{"formula": "CH3 adsorbed on Ru(0001) precovered with 1.3 dmbd per nm²", "case": "1.59 nm² cell, dmbd: 2,3-dimethylbutadiene", "xc": "RPBE//rev-vdW-DF2", "remark": "the same calculation in rev-vdW-DF2 missed its lab check on clean surfaces; the clean surface's cell may differ in width", "change in E_ads with respect to the pristine surface (positive = less strongly bound) [eV]": 0.15}
{"formula": "Ni(dmap)2 adsorbed on Ni/Si-terminated NiSi(111) precovered with 3.9 CH3 per nm²", "case": "1.54 nm² cell, dmap: 1-dimethylamino-2-propoxide", "xc": "RPBE//rev-vdW-DF2", "remark": "the same calculation in rev-vdW-DF2 missed its lab check on clean surfaces; a bond is so stretched that an adsorbate may be little more than its pieces; an adsorbed state may be short-lived", "change in E_ads with respect to the pristine surface (positive = less strongly bound) [eV]": 2.68}
{"formula": "B-precovered Ir(111) slab (23.6 B atoms/nm²) with adsorbed Ir(acac)3", "case": "1.61 nm² cell, acac: acetylacetonate", "xc": "RPBE//rev-vdW-DF2", "remark": "the same calculation in rev-vdW-DF2 missed its lab check on clean surfaces; the search may have missed a lower arrangement of the layer; the clean surface was searched harder than the layer", "change in E_ads with respect to the pristine surface (positive = less strongly bound) [eV]": -1.49}
{"formula": "I adatom on Rh(111) with 2.5 Me-amd per nm² preadsorbed", "case": "1.57 nm² cell, Me-amd: N,N'-dimethylacetamidinate", "xc": "rev-vdW-DF2", "remark": "this method missed its lab check on clean surfaces; the clean surface's cell may differ in width", "change in E_ads with respect to the pristine surface (positive = less strongly bound) [eV]": -0.03}
{"formula": "Ni(iPr-amd)2 adsorbed on Al/Ni-terminated NiAl(110) precovered with 2.4 CH3 per nm²", "case": "1.64 nm² cell, iPr-amd: N,N'-diisopropylacetamidinate", "xc": "rev-vdW-DF2", "remark": "this method missed its lab check on clean surfaces; it binds differently on the clean surface", "change in E_ads with respect to the pristine surface (positive = less strongly bound) [eV]": -0.36}
{"formula": "Co(CH2CHCH2)(CO)3 on CoSi2(111) with Si termination and an Co precoverage of 6.1 per nm²", "case": "lateral cell area: 1.49 nm²", "xc": "r2SCAN+rVV10//rev-vdW-DF2", "remark": "the same calculation in rev-vdW-DF2 missed its lab check on clean surfaces; a bond is so stretched that an adsorbate may be little more than its pieces; may include the slab's own magnetism; it binds differently on the clean surface", "change in E_ads with respect to the pristine surface (positive = less strongly bound) [eV]": -2.37}
{"formula": "MoO2(acac)2 adsorbed on Mo(321) precovered with 5.4 Si per nm²", "case": "1.67 nm² cell, acac: acetylacetonate", "xc": "RPBE//rev-vdW-DF2", "remark": "the same calculation in rev-vdW-DF2 missed its lab check on clean surfaces; an adsorbed state may be short-lived; the clean surface was searched harder than the layer; it binds differently on the clean surface", "change in E_ads with respect to the pristine surface (positive = less strongly bound) [eV]": 2.30}
{"formula": "SiH3CH3 adsorbed on Ni-terminated δ-Ni2Si(100) (axes b < a < c) precovered with 5.7 Cl per nm²", "case": "1.05 nm² cell", "xc": "RPBE//rev-vdW-DF2", "remark": "the same calculation in rev-vdW-DF2 missed its lab check on clean surfaces; it may split as it lands", "change in E_ads with respect to the pristine surface (positive = less strongly bound) [eV]": 0.52}
{"formula": "WF6 adsorbed on Si-terminated tetragonal WSi2(112) precovered with 14.5 Si per nm²", "case": "1.24 nm² cell", "xc": "r2SCAN+rVV10//rev-vdW-DF2", "remark": "the same calculation in rev-vdW-DF2 missed its lab check on clean surfaces; an adsorbed state may be short-lived; the search may have missed a lower arrangement of the layer; it binds differently on the clean surface", "change in E_ads with respect to the pristine surface (positive = less strongly bound) [eV]": 1.00}
{"formula": "Ti(N(CH3)2)2Cl2 adsorbed on Al-terminated Al3Ti(110) precovered with 7.1 CH3 per nm²", "case": "lateral cell area: 1.4 nm²", "xc": "rev-vdW-DF2", "remark": "this method missed its lab check on clean surfaces; an adsorbed state may be short-lived; the layer has a lower arrangement that the search missed; the layer is metastable; it binds differently on the clean surface", "change in E_ads with respect to the pristine surface (positive = less strongly bound) [eV]": 1.71}
{"formula": "MoO2Cl2 on Si-terminated tetragonal MoSi2(112) in the presence of preadsorbed iodine (5.6 × 10¹⁴ atoms/cm²)", "case": "lateral cell area: 1.24 nm²", "xc": "RPBE//rev-vdW-DF2", "remark": "the same calculation in rev-vdW-DF2 missed its lab check on clean surfaces; the surface itself rearranges; the layer rearranges into a higher form than its reference, and a lower one may exist; an adsorbed state may be short-lived; the search may have missed a lower arrangement of the layer", "change in E_ads with respect to the pristine surface (positive = less strongly bound) [eV]": 2.43}
{"formula": "SiH3SiHSiH3 adsorbed on Si-terminated TaSi2(10-12) precovered with 11.8 Si per nm²", "case": "1.53 nm² cell", "xc": "optB88-vdW//rev-vdW-DF2", "remark": "the same calculation in rev-vdW-DF2 missed its lab check on clean surfaces; an adsorbate has partly split; an adsorbed state may be short-lived", "change in E_ads with respect to the pristine surface (positive = less strongly bound) [eV]": 0.07}
{"formula": "AlI3 adsorbed on the Cl-precovered (5.9 nm⁻²), Al/Rh-terminated RhAl(110) surface", "case": "lateral cell area: 1.01 nm²", "xc": "rev-vdW-DF2", "remark": "this method missed its lab check on clean surfaces; an adsorbate has partly split; a ligand has nearly left the adsorbed molecule; an adsorbed state may be short-lived; it may split as it lands", "change in E_ads with respect to the pristine surface (positive = less strongly bound) [eV]": 1.05}
{"formula": "Al(CH3)3 on Al3Ta(110) with Al termination and an Cl precoverage of 8.6 per nm²", "case": "lateral cell area: 1.4 nm²", "xc": "RPBE//rev-vdW-DF2", "remark": "the same calculation in rev-vdW-DF2 missed its lab check on clean surfaces; the surface itself rearranges; the layer rearranges into a lower form than its reference; an adsorbed state may be short-lived; the layer has a lower arrangement that the search missed; may include a further rebuilding of the surface; it binds differently on the clean surface", "change in E_ads with respect to the pristine surface (positive = less strongly bound) [eV]": 0.46}
{"formula": "SiHCl3 adsorbed on Si-terminated PtSi(011) (axes b < a < c) precovered with 17.7 Pt per nm²", "case": "1.58 nm² cell", "xc": "optB88-vdW//rev-vdW-DF2", "remark": "the same calculation in rev-vdW-DF2 missed its lab check on clean surfaces; an adsorbed state may be short-lived; it may split as it lands; it binds differently on the clean surface", "change in E_ads with respect to the pristine surface (positive = less strongly bound) [eV]": -0.24}
{"formula": "Al(N(CH3)2)3 adsorbed on Al-terminated RuAl(100) precovered with 11.2 F per nm²", "case": "lateral cell area: 1.61 nm²", "xc": "rev-vdW-DF2", "remark": "this method missed its lab check on clean surfaces; the layer rearranges into a higher form than its reference, and a lower one may exist; the search may have missed a lower arrangement of the layer; it binds differently on the clean surface", "change in E_ads with respect to the pristine surface (positive = less strongly bound) [eV]": -0.39}